First-principles data

orthorhombic In2Ir3CoZr2 (C222), +3% biaxial strain in the (010) plane / r2SCAN / longest distance from Ir to its first shell of neighbours 3.144 Å / strain normal to the (010) plane -4.436 %
monoclinic RhIr5Si4 (C2/m), +3.6% biaxial strain in the (001) plane / r2SCAN / longest distance from Ir to its first shell of neighbours 3.043 Å / strain normal to the (001) plane -1.761 %
B19 IrMo / r2SCAN / longest distance from Ir to its first shell of neighbours 2.798 Å
orthorhombic Al3RhIr2 (Cmmm), +2% biaxial strain in the (001) plane / r2SCAN / longest distance from Ir to its first shell of neighbours 2.618 Å / strain normal to the (001) plane -1.548 %